Simulation summary

formula; symmetry; functional; result
tetragonal Ba₃Os₂O₇; I4/mmm; r2SCAN+rVV10; computed electronic band gap 0.00 eV
tetragonal Cu₂B₆S₃; I4₁22; r2SCANh; net magnetization 0.00 μB per atom
tetragonal Li₃CrF₆; P4̄n2; r2SCAN+U; average volume per atom 9.8 Å3/atom
Ba4Sr2Bi2O11; P1; r2SCAN; average volume per atom 17.7 Å3/atom